Relaxed structures from a DFT study of these cases:
- an N vacancy with added 2 H near the interface of Si3N4 on the polar faces of GaN
- an N vacancy near the interface of Si3N4 on the polar faces of GaN

They can include metastable forms and reference structures, such as a clean host or a free molecule. Learned potentials proposed many of the starting structures, and made any amorphous part.

A periodic cell (Ga75H23N145Si50, net moment 1 μB), relaxed in HSE06:
293
Lattice="11.4786 0 0 -0.4415 11.4701 0 -0.2932 -0.2245 23.9293" pbc="T T T"
H 7.259 10.29 0.022
N 10.169 1.231 0.442
N 0.037 6.631 0.536
N 9.19 4.405 0.68
N 7.002 1.961 0.812
N 3.845 2.713 0.836
N 0.77 3.566 0.83
N 6.139 4.979 0.762
N 2.178 8.857 0.835
N 10.548 9.636 0.789
N 4.312 11.087 0.777
N 1.695 0.432 0.856
N 3.066 5.776 0.878
N 8.314 7.357 0.928
N 5.275 8.078 0.9
N 7.427 10.399 1.009
Ga 8.747 2.497 1.25
Ga 10.144 7.84 1.35
Ga 9.239 10.971 1.319
Ga 0.412 1.681 1.358
Ga 5.699 3.17 1.405
Ga 10.959 4.874 1.408
Ga 4.761 6.262 1.417
Ga 1.791 7.029 1.363
Ga 0.852 10.182 1.392
Ga 6.54 0.266 1.45
Ga 3.385 0.9 1.454
Ga 2.59 4.084 1.465
Ga 7.854 5.561 1.455
Ga 3.928 9.336 1.498
Ga 7.009 8.613 1.565
N 0.365 1.739 3.336
N 8.808 2.499 3.265
N 10.978 4.829 3.328
N 1.705 7.089 3.348
N 10.118 7.843 3.311
N 9.228 10.935 3.298
N 6.546 0.187 3.405
N 3.487 0.943 3.404
N 5.663 3.254 3.365
N 2.579 3.999 3.407
N 7.885 5.545 3.376
N 4.826 6.317 3.387
N 3.925 9.359 3.418
N 0.829 10.12 3.363
N 7.015 8.608 3.467
Ga 1.693 0.449 3.984
Ga 10.102 1.233 3.991
Ga 7.023 1.99 3.953
Ga 3.91 2.73 4.025
Ga 0.812 3.507 3.995
Ga 9.224 4.261 3.971
Ga 6.109 5.024 4.013
Ga 3.035 5.805 3.981
Ga -0.037 6.595 4.007
Ga 8.363 7.33 4.015
Ga 2.135 8.858 4.024
Ga 10.543 9.647 3.971
Ga 7.468 10.419 4.017
Ga 5.246 8.08 4.069
Ga 4.356 11.152 4.059
N 7.018 1.976 5.926
N 9.232 4.261 5.918
N 3.036 5.803 5.948
N -0.046 6.572 5.949
N 10.544 9.65 5.926
N 1.699 0.454 5.957
N 10.104 1.216 5.956
N 3.908 2.736 5.974
N 0.819 3.507 5.952
N 6.117 5.021 5.95
N 8.361 7.33 5.955
N 5.253 8.09 6.008
N 2.148 8.871 5.973
N 7.468 10.396 5.974
N 4.356 11.151 6.002
Ga 7.892 5.531 6.537
Ga 6.573 0.197 6.602
Ga 3.457 0.958 6.617
Ga 0.391 1.728 6.62
Ga 8.772 2.485 6.58
Ga 5.681 3.232 6.583
Ga 2.587 4.021 6.596
Ga 10.989 4.786 6.586
Ga 4.797 6.293 6.604
Ga 1.725 7.081 6.595
Ga 10.128 7.874 6.575
Ga 7.035 8.604 6.608
Ga 3.914 9.363 6.621
Ga 0.824 10.147 6.618
Ga 9.231 10.905 6.614
N 8.764 2.486 8.535
N 5.664 3.214 8.532
N 10.996 4.795 8.542
N 7.872 5.513 8.456
N 1.734 7.087 8.538
N 10.157 7.914 8.513
N 6.563 0.176 8.563
N 3.458 0.957 8.571
N 0.398 1.731 8.594
N 2.584 4.02 8.556
N 4.801 6.284 8.554
N 7.053 8.586 8.577
N 3.92 9.344 8.562
N 0.838 10.151 8.59
N 9.229 10.907 8.578
Ga 9.206 4.293 9.113
Ga 6.123 4.992 9.146
Ga -0.042 6.609 9.136
Ga 8.413 7.27 9.134
Ga 10.095 1.228 9.19
Ga 6.996 1.968 9.181
Ga 3.895 2.742 9.209
Ga 0.837 3.521 9.236
Ga 3.024 5.8 9.202
Ga 5.268 8.069 9.161
Ga 2.151 8.86 9.222
Ga 7.464 10.384 9.204
Ga 4.331 11.135 9.178
Ga 1.718 0.446 9.278
Ga 10.566 9.683 9.283
H 7.62 6.852 10.749
N 9.17 4.362 11.044
N 10.06 1.271 11.13
N 6.043 4.902 11.1
N -0.054 6.668 11.061
N 5.255 8.056 11.103
N 4.279 11.098 11.117
N 6.981 1.97 11.153
N 3.857 2.745 11.165
N 0.81 3.558 11.232
N 3.003 5.814 11.15
N 2.152 8.848 11.185
N 7.422 10.441 11.17
N 1.727 0.461 11.258
N 10.624 9.841 11.326
H 8.572 8.218 11.458
Ga 10.939 4.903 11.638
Ga 6.468 0.18 11.721
Ga 8.762 2.573 11.69
Ga 7.748 5.53 11.698
Ga 4.795 6.248 11.714
Ga 10.184 8.014 11.747
Ga 0.351 1.736 11.838
Ga 5.615 3.171 11.779
Ga 1.687 7.067 11.825
Ga 6.965 8.66 11.797
Ga 3.932 9.29 11.755
Ga 3.486 0.968 11.862
Ga 2.591 4.064 11.92
Ga 9.137 11.028 11.862
Ga 0.968 10.153 12.016
H 3.762 1.115 13.449
H 0.209 1.54 13.383
N 8.931 2.972 13.541
N 6.103 0.007 13.556
N 10.803 5.216 13.575
N 8.113 5.817 13.557
N 5.033 6.087 13.611
N 10.02 7.843 13.639
N 1.406 7.144 13.748
N 6.964 8.302 13.656
N 2.946 4.282 13.8
N 4.057 8.673 13.758
N 9.022 0.017 13.94
N 5.561 3.117 13.874
H -0.011 4.548 13.991
Si 9.162 4.597 14.047
N 1.579 9.832 13.97
H 6.536 3.362 14.078
Si 8.413 7.448 14.134
H 4.273 9.605 14.139
Si 5.481 7.596 14.222
Si -0.209 6.845 14.271
Si 4.549 4.638 14.363
H 0.448 2.671 14.456
Si 2.384 8.351 14.494
H 9.322 10.998 14.488
Si 5.591 1.331 14.586
Si 6.958 11.189 14.629
Si 8.829 1.734 14.708
N 0.549 3.414 15.15
N 7.252 1.384 15.285
Si 2.173 3.916 15.272
Si 0.896 10.611 15.259
N 1.516 0.818 15.511
N 9.201 4.359 15.716
N 10.671 10.661 15.677
N 3.362 2.745 15.849
N 4.652 0.466 15.909
N 10.095 1.856 15.9
N 5.686 7.642 15.928
N 8.47 7.853 15.852
N 6.586 10.179 15.931
N -0.388 6.789 16.016
N 4.699 4.83 16.093
Si 10.604 3.481 16.157
N 2.8 8.049 16.183
Si -0.106 0.82 16.281
Si 3.018 1.184 16.284
H 9.042 5.139 16.337
N 1.947 5.256 16.408
Si 7.036 8.588 16.435
Si 9.806 7.586 16.898
Si 4.371 7.933 16.919
N 1.285 10.04 16.898
Si 5.27 10.869 16.924
Si 4.529 3.339 16.986
H 6.407 2.048 17.064
Si 3.442 5.393 17.209
Si 0.49 5.753 17.156
Si -0.369 10.21 17.297
N 4.242 9.584 17.532
N 11.055 4.22 17.604
Si 2.505 9.173 17.602
N 5.682 2.352 17.719
H 6.81 6.057 17.843
N 2.589 1.358 17.929
N 10.303 8.92 17.934
N -0.151 0.326 18
N 9.4 6.437 18.09
N 4.057 6.697 18.109
N 6.845 0.123 18.176
N 3.498 4.003 18.207
N 7.087 8.77 18.15
H 2.046 0.617 18.341
N 0.603 6.75 18.587
H 8.731 2.148 18.694
Si 7.93 5.997 18.797
Si 2.677 2.729 18.944
Si 7.369 10.363 18.876
Si 10.059 3.894 19.047
N 9.648 2.213 19.123
Si 5.901 1.279 19.154
N 8.355 4.431 19.336
N 2.108 8.848 19.333
Si 10.364 0.69 19.421
Si 10.568 6.516 19.375
N 8.979 10.676 19.496
Si 10.109 9.301 19.636
Si 6.505 8.126 19.716
Si 4.276 6.277 19.827
Si 1.603 7.266 19.936
N 4.981 -0.067 19.954
N 1.303 3.031 19.967
N 3.821 2.29 20.122
N 10.932 4.979 20.072
N 5.427 4.904 20.179
N 7.5 6.861 20.248
N 2.563 5.862 20.271
N 9.897 7.777 20.316
N 4.898 7.926 20.269
N 6.643 9.755 20.314
N 6.401 2.483 20.361
Si 7.112 4.05 20.436
N 2.143 0.32 20.503
Si 1.127 4.659 20.611
N -0.025 9.892 20.584
Si 1.721 10.064 20.576
Si 3.776 0.728 20.802
Si 4.899 3.363 20.758
Si 4.786 9.741 20.799
N 10.994 0.936 21.136
Si 1.135 1.602 21.052
H -0.382 10.706 21.099
N 0.696 7.363 21.546
Si 8.694 7.374 21.468
H 0.15 8.221 21.497
N 3.144 9.888 21.666
Si 7.265 10.093 21.912
N 8.374 0.279 22.152
N 7.368 4.302 22.172
N 0.774 4.829 22.319
N 8.202 8.742 22.32
N 4.523 3.629 22.415
N 9.548 6.026 22.358
N 5.535 10.147 22.397
H 7.574 0.82 22.493
N 4.077 0.935 22.476
Si 9.812 1.256 22.505
N 1.681 2.302 22.535
N 10.127 3.031 22.523
H 5.492 6.114 22.565
Si -0.165 6.234 22.642
Si 8.974 4.394 22.835
Si 5.791 4.718 22.941
Si 3.432 2.403 23.045
Si 0.384 3.351 23.039
Si 4.059 10.826 22.956
H 1.944 8.636 23.745
H 10.186 9.397 23.7
H 7.969 7.291 23.848
H 5.023 7.908 23.812

A periodic cell (Ga75H23N145Si50, charge -1), relaxed in HSE06:
293
Lattice="11.4786 0 0 -0.4415 11.4701 0 -0.2932 -0.2245 23.9293" pbc="T T T"
H 7.239 10.287 0.02
N 10.161 1.222 0.442
N 0.03 6.621 0.536
N 9.181 4.395 0.68
N 6.993 1.951 0.808
N 3.836 2.705 0.836
N 0.762 3.557 0.83
N 6.13 4.97 0.761
N 2.17 8.848 0.833
N 10.539 9.628 0.787
N 4.303 11.077 0.778
N 1.686 0.424 0.852
N 3.056 5.766 0.873
N 8.305 7.348 0.925
N 5.265 8.069 0.897
N 7.417 10.391 1.006
Ga 8.737 2.488 1.252
Ga 10.134 7.831 1.349
Ga 9.229 10.963 1.318
Ga 0.404 1.672 1.361
Ga 5.69 3.159 1.406
Ga 10.95 4.865 1.409
Ga 4.751 6.253 1.418
Ga 1.783 7.021 1.365
Ga 0.845 10.174 1.391
Ga 6.531 0.258 1.455
Ga 3.375 0.892 1.456
Ga 2.582 4.076 1.468
Ga 7.844 5.552 1.455
Ga 3.919 9.327 1.501
Ga 6.999 8.604 1.563
N 0.355 1.733 3.336
N 8.796 2.491 3.262
N 10.968 4.821 3.325
N 1.696 7.082 3.345
N 10.109 7.837 3.306
N 9.217 10.929 3.294
N 6.536 0.179 3.405
N 3.477 0.935 3.403
N 5.651 3.244 3.361
N 2.568 3.993 3.407
N 7.873 5.535 3.372
N 4.814 6.311 3.383
N 3.916 9.35 3.418
N 0.823 10.113 3.358
N 7.005 8.6 3.463
Ga 1.683 0.442 3.99
Ga 10.091 1.226 3.995
Ga 7.012 1.982 3.96
Ga 3.898 2.722 4.03
Ga 0.801 3.502 4.004
Ga 9.214 4.253 3.973
Ga 6.093 5.014 4.012
Ga 3.025 5.798 3.99
Ga -0.046 6.588 4.007
Ga 8.353 7.321 4.015
Ga 2.126 8.85 4.03
Ga 10.535 9.644 3.966
Ga 7.458 10.409 4.023
Ga 5.238 8.071 4.075
Ga 4.345 11.144 4.065
N 7.006 1.967 5.926
N 9.22 4.253 5.913
N 6.094 5.01 5.941
N -0.054 6.566 5.941
N 8.353 7.318 5.948
N 10.539 9.654 5.91
N 1.687 0.451 5.957
N 10.091 1.213 5.953
N 3.892 2.729 5.974
N 0.804 3.507 5.955
N 3.023 5.799 5.951
N 5.247 8.081 6.009
N 2.14 8.863 5.975
N 7.459 10.384 5.974
N 4.344 11.142 6.002
Ga 7.869 5.514 6.528
Ga 6.563 0.187 6.609
Ga 3.446 0.95 6.626
Ga 0.378 1.726 6.629
Ga 8.759 2.48 6.591
Ga 5.666 3.221 6.591
Ga 2.573 4.017 6.608
Ga 10.971 4.788 6.6
Ga 4.785 6.287 6.618
Ga 1.71 7.075 6.61
Ga 10.126 7.878 6.559
Ga 7.03 8.589 6.62
Ga 3.908 9.351 6.634
Ga 0.816 10.143 6.625
Ga 9.223 10.899 6.618
N 7.829 5.487 8.433
N 8.747 2.482 8.537
N 5.644 3.194 8.532
N 10.968 4.806 8.55
N 1.713 7.084 8.546
N 10.163 7.944 8.463
N 6.555 0.16 8.56
N 3.445 0.947 8.573
N 0.386 1.734 8.596
N 2.566 4.018 8.561
N 4.785 6.277 8.56
N 7.068 8.558 8.586
N 3.924 9.33 8.567
N 0.838 10.15 8.588
N 9.224 10.907 8.57
Ga 9.175 4.297 9.133
Ga 8.436 7.239 9.074
Ga 10.082 1.228 9.196
Ga 6.981 1.952 9.195
Ga 3.874 2.732 9.219
Ga 0.813 3.531 9.247
Ga 6.097 4.974 9.161
Ga 3.005 5.802 9.218
Ga -0.078 6.633 9.173
Ga 5.277 8.056 9.203
Ga 2.15 8.853 9.235
Ga 7.463 10.37 9.216
Ga 4.322 11.124 9.188
Ga 1.704 0.443 9.288
Ga 10.563 9.679 9.286
H 9.139 6.677 10.377
H 7.313 6.882 11.015
N 10.054 1.27 11.131
N 9.141 4.324 11.06
N 5.997 4.853 11.105
N -0.106 6.714 11.089
N 5.3 8.064 11.126
N 4.262 11.092 11.121
N 6.96 1.947 11.162
N 3.82 2.726 11.17
N 0.786 3.571 11.236
N 2.984 5.824 11.16
N 2.162 8.847 11.189
N 7.418 10.449 11.159
N 1.704 0.45 11.262
N 10.608 9.826 11.312
Ga 10.906 4.937 11.631
Ga 6.459 0.141 11.724
Ga 8.742 2.55 11.704
Ga 7.715 5.501 11.708
Ga 4.796 6.261 11.706
Ga 9.875 8.05 11.742
Ga 7.251 8.553 11.746
Ga 0.338 1.742 11.838
Ga 5.582 3.137 11.781
Ga 1.636 7.079 11.822
Ga 3.963 9.266 11.754
Ga 9.133 11.014 11.832
Ga 3.462 0.946 11.867
Ga 2.573 4.073 11.918
Ga 0.94 10.12 12.003
H 0.206 1.551 13.385
H 3.743 1.1 13.454
N 6.089 -0.006 13.563
N 8.92 2.952 13.558
N 10.792 5.208 13.581
N 8.103 5.795 13.573
N 5.03 6.081 13.608
N 10.017 7.847 13.676
N 6.973 8.299 13.655
N 2.941 4.271 13.805
N 1.406 7.127 13.757
N 4.052 8.663 13.763
N 9.009 0.008 13.949
N 5.55 3.1 13.88
H -0.014 4.543 13.978
N 1.572 9.818 13.975
H 6.527 3.345 14.069
Si 9.155 4.583 14.054
Si 8.41 7.436 14.138
H 4.267 9.599 14.136
Si 5.492 7.598 14.2
Si -0.218 6.844 14.264
Si 4.546 4.636 14.357
H 0.44 2.665 14.455
Si 2.381 8.337 14.488
H 9.309 10.977 14.482
Si 5.588 1.317 14.589
Si 6.948 11.165 14.624
Si 8.818 1.712 14.717
N 0.546 3.398 15.159
N 7.241 1.363 15.296
Si 2.169 3.904 15.273
Si 0.889 10.594 15.26
N 1.51 0.802 15.518
N 9.198 4.343 15.727
N 10.665 10.647 15.686
N 4.645 0.453 15.917
N 10.087 1.842 15.913
N 3.354 2.731 15.857
N 5.677 7.63 15.921
N 8.46 7.828 15.871
N 6.58 10.165 15.94
N -0.388 6.773 16.024
N 4.694 4.817 16.094
Si 10.6 3.467 16.16
N 2.793 8.036 16.189
Si -0.112 0.806 16.282
Si 3.011 1.169 16.286
H 9.049 5.135 16.336
N 1.945 5.24 16.416
Si 7.028 8.569 16.431
Si 9.804 7.57 16.897
Si 4.367 7.921 16.911
N 1.281 10.031 16.907
Si 5.264 10.854 16.922
Si 4.525 3.327 16.984
H 6.396 2.029 17.06
Si 3.441 5.381 17.209
Si 0.487 5.741 17.156
Si -0.372 10.196 17.301
N 4.238 9.57 17.539
N 11.052 4.205 17.611
Si 2.503 9.159 17.599
N 5.679 2.34 17.721
H 6.805 6.046 17.847
N 2.584 1.345 17.934
N 10.302 8.905 17.941
N -0.156 0.312 18.008
N 9.399 6.425 18.099
N 4.056 6.685 18.111
N 6.841 0.11 18.181
N 3.499 3.992 18.213
N 7.077 8.757 18.153
H 2.032 0.607 18.341
N 0.6 6.733 18.596
H 8.739 2.133 18.667
Si 7.927 5.986 18.798
Si 2.671 2.718 18.942
Si 7.363 10.347 18.875
Si 10.054 3.882 19.047
N 9.639 2.2 19.131
Si 5.901 1.266 19.152
N 8.349 4.419 19.34
N 2.105 8.835 19.338
Si 10.357 0.677 19.422
Si 10.565 6.503 19.38
N 8.972 10.662 19.503
Si 10.106 9.288 19.637
Si 6.498 8.115 19.715
Si 4.271 6.267 19.825
Si 1.6 7.254 19.939
N 4.976 -0.076 19.958
N 1.297 3.02 19.968
N 3.808 2.282 20.13
N 10.924 4.965 20.078
N 5.423 4.894 20.184
N 2.56 5.85 20.278
N 7.494 6.851 20.251
N 9.895 7.765 20.323
N 4.893 7.914 20.274
N 6.636 9.743 20.317
N 6.392 2.472 20.363
Si 7.104 4.038 20.436
N 2.137 0.307 20.509
Si 1.12 4.648 20.611
N -0.029 9.88 20.59
Si 1.715 10.051 20.577
Si 3.77 0.72 20.803
Si 4.892 3.353 20.758
Si 4.781 9.73 20.8
N 10.988 0.925 21.139
Si 1.129 1.591 21.051
H -0.387 10.694 21.104
Si 8.688 7.363 21.468
H 0.146 8.21 21.501
N 0.692 7.352 21.552
N 3.139 9.877 21.67
Si 7.26 10.081 21.913
N 8.369 0.267 22.155
N 7.361 4.29 22.174
N 0.768 4.818 22.32
N 8.195 8.731 22.323
N 4.516 3.619 22.416
N 9.541 6.015 22.361
N 5.529 10.137 22.4
H 7.569 0.806 22.503
N 4.071 0.925 22.478
Si 9.807 1.245 22.506
N 1.673 2.292 22.535
N 10.12 3.021 22.524
H 5.487 6.104 22.564
Si -0.171 6.223 22.643
Si 8.967 4.384 22.836
Si 5.784 4.707 22.94
Si 3.424 2.393 23.045
Si 0.377 3.34 23.04
Si 4.052 10.816 22.958
H 1.937 8.626 23.743
H 10.177 9.389 23.698
H 7.96 7.283 23.846
H 5.011 7.9 23.809

A periodic cell (Ga75H23N145Si50, charge -1), relaxed in HSE06:
293
Lattice="11.4786 0 0 -0.4415 11.4701 0 -0.2932 -0.2245 23.9293" pbc="T T T"
H 7.278 10.268 0.021
N 10.168 1.218 0.442
N 0.035 6.62 0.535
N 9.186 4.394 0.679
N 7.001 1.946 0.811
N 3.843 2.701 0.837
N 0.768 3.556 0.829
N 6.139 4.966 0.764
N 2.18 8.844 0.837
N 10.549 9.624 0.792
N 4.311 11.073 0.777
N 1.696 0.418 0.851
N 3.068 5.764 0.875
N 8.315 7.345 0.928
N 5.278 8.065 0.902
N 7.43 10.383 1.01
Ga 8.746 2.484 1.255
Ga 9.24 10.957 1.329
Ga 0.413 1.667 1.357
Ga 5.699 3.155 1.409
Ga 10.956 4.862 1.411
Ga 4.762 6.25 1.427
Ga 1.791 7.016 1.365
Ga 10.143 7.828 1.357
Ga 0.853 10.169 1.397
Ga 6.543 0.249 1.453
Ga 3.384 0.887 1.456
Ga 2.59 4.073 1.467
Ga 7.853 5.549 1.461
Ga 3.931 9.322 1.504
Ga 7.011 8.599 1.572
N 0.368 1.723 3.332
N 8.811 2.483 3.264
N 10.981 4.814 3.327
N 1.709 7.073 3.346
N 10.121 7.828 3.312
N 9.229 10.917 3.305
N 6.552 0.167 3.407
N 3.491 0.928 3.403
N 5.667 3.239 3.366
N 2.583 3.985 3.405
N 7.889 5.53 3.377
N 4.832 6.304 3.392
N 3.933 9.341 3.422
N 0.833 10.104 3.363
N 7.021 8.59 3.469
Ga 1.697 0.433 3.99
Ga 10.106 1.215 3.996
Ga 7.026 1.972 3.96
Ga 3.914 2.715 4.03
Ga 0.816 3.491 3.998
Ga 9.227 4.246 3.978
Ga 6.115 5.009 4.024
Ga 3.041 5.79 3.988
Ga -0.034 6.581 4.013
Ga 8.367 7.314 4.03
Ga 2.142 8.842 4.029
Ga 10.547 9.629 3.982
Ga 7.47 10.395 4.039
Ga 5.258 8.066 4.089
Ga 4.36 11.137 4.065
N 7.023 1.954 5.925
N 0.829 3.486 5.948
N 9.239 4.242 5.919
N 3.047 5.786 5.947
N -0.036 6.554 5.948
N 10.549 9.628 5.929
N 1.704 0.437 5.956
N 10.109 1.194 5.953
N 3.916 2.72 5.973
N 6.129 5.007 5.955
N 8.372 7.31 5.959
N 5.273 8.076 6.025
N 2.158 8.854 5.971
N 7.47 10.363 5.993
N 4.36 11.136 6.002
Ga 6.578 0.174 6.613
Ga 3.462 0.944 6.625
Ga 0.395 1.709 6.625
Ga 8.778 2.464 6.583
Ga 5.69 3.217 6.59
Ga 2.595 4.005 6.603
Ga 10.999 4.767 6.587
Ga 7.906 5.52 6.566
Ga 4.808 6.279 6.618
Ga 1.735 7.064 6.599
Ga 10.131 7.85 6.601
Ga 3.924 9.346 6.631
Ga 0.83 10.128 6.623
Ga 9.234 10.881 6.626
Ga 7.062 8.563 6.678
N 8.772 2.448 8.527
N 5.673 3.199 8.531
N 11.015 4.769 8.53
N 7.896 5.485 8.47
N 1.76 7.07 8.533
N 10.186 7.887 8.514
N 6.563 0.154 8.565
N 3.458 0.948 8.574
N 0.4 1.709 8.593
N 2.594 4.005 8.557
N 4.815 6.272 8.558
N 7.097 8.524 8.649
N 3.927 9.334 8.563
N 0.848 10.138 8.584
N 9.23 10.878 8.58
Ga 9.226 4.252 9.111
Ga -0.013 6.583 9.137
Ga 10.098 1.196 9.199
Ga 7.002 1.949 9.185
Ga 3.907 2.731 9.216
Ga 0.848 3.498 9.239
Ga 6.145 4.982 9.15
Ga 3.044 5.785 9.213
Ga 5.278 8.059 9.194
Ga 2.157 8.843 9.227
Ga 7.46 10.349 9.223
Ga 4.329 11.123 9.187
Ga 1.719 0.428 9.285
Ga 10.575 9.651 9.277
Ga 8.51 7.184 9.354
N 9.218 4.28 11.028
N 10.058 1.222 11.137
N 6.976 1.973 11.15
N 6.108 4.935 11.092
N 0.006 6.616 11.051
H 7.225 7.138 11.125
N 5.135 8.093 11.119
N 4.248 11.111 11.123
N 3.879 2.749 11.17
N 0.832 3.521 11.23
N 3.03 5.797 11.156
N 2.111 8.842 11.185
N 7.369 10.468 11.173
N 1.713 0.437 11.264
N 10.592 9.768 11.299
H 8.498 8.387 11.527
Ga 10.959 4.871 11.619
Ga 7.888 5.66 11.55
Ga 10.078 7.881 11.643
Ga 6.438 0.199 11.722
Ga 8.765 2.539 11.691
Ga 4.83 6.255 11.71
Ga 0.341 1.711 11.839
Ga 5.647 3.214 11.767
Ga 1.702 7.047 11.826
Ga 6.884 8.671 11.803
Ga 3.865 9.316 11.774
Ga 9.116 10.964 11.832
Ga 3.469 0.976 11.866
Ga 2.602 4.056 11.915
Ga 0.906 10.115 12.001
H 0.2 1.535 13.388
H 3.736 1.131 13.457
N 8.908 2.964 13.54
N 8.105 5.836 13.492
N 6.073 0.015 13.559
N 10.789 5.21 13.555
N 5.016 6.094 13.618
N 10.002 7.839 13.592
N 6.927 8.334 13.685
N 2.936 4.277 13.803
N 1.396 7.132 13.75
N 4.024 8.68 13.78
N 8.991 0.014 13.947
N 5.552 3.127 13.878
H -0.03 4.547 13.982
Si 9.131 4.609 14.004
N 1.544 9.823 13.975
H 6.526 3.372 14.086
Si 8.393 7.459 14.096
Si -0.235 6.848 14.236
Si 5.457 7.606 14.227
H 4.237 9.611 14.165
H 0.428 2.675 14.444
Si 4.538 4.644 14.361
Si 2.356 8.345 14.498
H 9.29 10.991 14.489
Si 5.572 1.34 14.584
Si 6.93 11.184 14.624
Si 8.803 1.728 14.703
N 0.531 3.411 15.146
N 7.227 1.382 15.291
Si 2.156 3.913 15.267
Si 0.871 10.612 15.258
N 1.496 0.818 15.516
N 9.178 4.378 15.683
N 10.647 10.667 15.681
N 8.454 7.855 15.834
N 4.631 0.466 15.914
N 10.068 1.862 15.902
N 3.342 2.742 15.855
N 5.66 7.636 15.939
N 6.558 10.18 15.936
N -0.406 6.794 15.998
Si 10.573 3.492 16.133
N 4.681 4.827 16.097
N 2.773 8.046 16.196
Si -0.129 0.828 16.277
Si 2.999 1.18 16.285
H 9.027 5.164 16.297
N 1.929 5.25 16.409
Si 7.016 8.585 16.417
Si 9.787 7.587 16.878
Si 4.347 7.932 16.924
N 1.263 10.046 16.903
Si 5.248 10.867 16.922
Si 4.511 3.337 16.985
H 6.384 2.041 17.058
Si 0.468 5.759 17.137
Si 3.423 5.389 17.209
Si -0.391 10.214 17.295
N 4.219 9.584 17.539
N 11.023 4.225 17.588
Si 2.482 9.173 17.599
N 5.666 2.349 17.72
H 6.788 6.056 17.839
N 2.575 1.352 17.934
N 10.284 8.919 17.928
N -0.171 0.33 18.001
N 9.381 6.441 18.079
N 4.036 6.692 18.113
N 7.074 8.767 18.142
N 6.832 0.12 18.176
N 3.483 3.999 18.212
H 2.022 0.614 18.34
N 0.585 6.747 18.579
H 8.726 2.141 18.667
Si 7.914 5.996 18.786
Si 2.661 2.725 18.944
Si 7.355 10.357 18.868
Si 10.041 3.892 19.033
Si 5.892 1.275 19.15
N 9.627 2.212 19.128
N 8.336 4.43 19.327
N 2.091 8.843 19.334
Si 10.347 0.689 19.42
Si 10.55 6.513 19.362
N 8.963 10.673 19.497
Si 10.095 9.296 19.629
Si 6.491 8.122 19.706
Si 4.258 6.273 19.825
Si 1.585 7.261 19.929
N 4.969 -0.067 19.955
N 1.282 3.025 19.963
N 3.795 2.291 20.135
N 10.914 4.975 20.062
N 5.411 4.902 20.182
N 7.486 6.857 20.242
N 2.544 5.856 20.27
N 9.884 7.772 20.311
N 4.885 7.922 20.266
N 6.629 9.749 20.308
N 6.384 2.482 20.359
Si 7.097 4.048 20.432
N 2.13 0.312 20.507
Si 1.106 4.654 20.604
N -0.04 9.887 20.583
Si 1.706 10.057 20.576
Si 3.763 0.725 20.803
Si 4.884 3.36 20.759
Si 4.774 9.736 20.795
Si 1.122 1.597 21.049
N 10.981 0.931 21.135
H -0.398 10.701 21.095
N 0.681 7.357 21.545
Si 8.681 7.367 21.462
H 0.132 8.214 21.495
N 3.133 9.881 21.665
Si 7.253 10.086 21.906
N 8.364 0.271 22.155
N 7.36 4.295 22.17
N 0.759 4.821 22.313
N 8.189 8.736 22.315
N 4.516 3.622 22.419
N 9.536 6.02 22.357
N 5.525 10.139 22.393
H 7.567 0.806 22.515
N 4.067 0.925 22.478
Si 9.804 1.246 22.507
N 1.672 2.296 22.532
N 10.118 3.022 22.524
H 5.486 6.104 22.571
Si -0.177 6.228 22.64
Si 8.966 4.386 22.835
Si 5.785 4.707 22.945
Si 3.424 2.394 23.046
Si 0.376 3.344 23.039
Si 4.05 10.816 22.956
H 1.947 8.625 23.747
H 10.186 9.387 23.703
H 7.97 7.276 23.849
H 5.025 7.894 23.814
